DFT results

K2InGaSb2 (Cm, #8) / PET-MAD-S 1.6 (machine-learned potential) / lowest optical phonon at the zone centre (negative if imaginary) 64.40 cm⁻¹
CsMg3CdBi3 (Pmm2, #25) / r2SCAN meta-GGA / transverse speed of sound in a polycrystal 1.541 km/s / elastic Debye temperature 157.2 K
BaSrAu2S2Br2 (P4mm, #99) / PET-MAD-S 1.6 (machine-learned potential) (remark: without LO-TO splitting) / top optical phonon 201 cm⁻¹
CCl3F3Si (C2/m, #12) / r2SCAN meta-GGA / calculated band gap 6.87 eV
Pd4Co3Sn2 (C2/m, #12) / DFT (PBEsol) / volume 14.3 Å³ per atom
BaPdO3 (P6_3/mmc, #194) / WC (remark: doubtful: the cell is unstable against strain in DFT) / elastic constant C11 147.9 GPa / elastic constant C12 54.75 GPa / elastic constant C13 34.12 GPa / elastic constant C33 206.0 GPa / elastic constant C44 -15.61 GPa
WCo6 (I4/mmm) / DFT (PBEsol) / calculated band gap 0.00 eV
ZrHg2Sb (I-4m2), -1.6% biaxial strain in the (001) plane / r2SCAN meta-GGA / lattice constant a 4.238 Å / lattice constant c 9.826 Å / density 11.56 g/cm³ / mean distance to the nearest neighbour 2.997 Å / shortest distance from Sb to its first shell of neighbours 2.997 Å / longest distance from Sb to its first shell of neighbours 3.244 Å